Calculations on Li4Ag2BiSb [P-4m2] with LAK (remark: doubtful: it includes the strain energy of another functional's geometry) yield a mixing energy relative to Li2AgBi and Li2AgSb in the F-43m structure of 2.200 meV per atom.